Calculations on AlZnRh$_{2}$ [Fm-3m, no. 225] (-1% uniaxial deformation along [001]) with MACE-MPA-0 (machine-learned potential) yield a cell volume per atom of 14 Å³/atom. Calculations on Mo$_{2}$TiSe$_{6}$ [P3m1, no. 156] (-1% biaxial strain parallel to (0001)) with r2SCAN+D3(BJ) (remark: without LO-TO splitting) yield a highest optical phonon frequency at Γ of 354 cm⁻¹. With r2SCAN meta-GGA, we obtain for TiAg$_{2}$S$_{3}$ [Cmc2$_{1}$, no. 36] a transverse sound velocity v$_{t}$ of the polycrystalline aggregate of 1.536 km/s and an elastic Debye temperature θ$_{D}$ of 183.1 K. Calculations on SnBe$_{2}$GeP$_{4}$ [I-4, no. 82] (under biaxial strain of -1.5% in the (001) plane, other dimensions fixed) with r2SCAN meta-GGA (remark: without LO-TO splitting) yield a highest optical phonon frequency at Γ of 625 cm⁻¹. With GGA-PBEsol, we obtain for IrFeSi$_{2}$ [P4/mmm, no. 123] a density of states within about 0.2 eV of the Fermi energy of 0.428 states/eV per atom, a ⟨v$_{F}$⟩ of 5.266 10⁵ m/s, a VRH shear modulus G of 93.23 GPa, an E$_{VRH}$ of 249.8 GPa, a C11 of 348.9 GPa and a C12 of 205.9 GPa. With r2SCAN meta-GGA, we obtain for W$_{2}$SiGe [Pmmm, no. 47] (fixed Ti$_{2}$SiGe cell) (remark: without LO-TO splitting) a highest optical phonon frequency at Γ of 290 cm⁻¹. With PET-OMat-S (machine-learned potential), we obtain for NbTaB2 [Pmc21] a VRH shear modulus G of 198.8 GPa, an E$_{VRH}$ of 479.5 GPa, a Poisson's ratio from the Hill-averaged bulk and shear moduli of 0.206, an aggregate compressional wave velocity V$_{P}$ of 7.082 km/s, a transverse sound velocity v$_{t}$ of the polycrystalline aggregate of 4.311 km/s and an elastic Debye temperature θ$_{D}$ of 628.8 K. With r2SCAN meta-GGA, we obtain for MnAl2 [P4/mmm] (on the lattice of MnGa2) (remark: without LO-TO splitting) a highest optical phonon frequency at Γ of 375 cm⁻¹.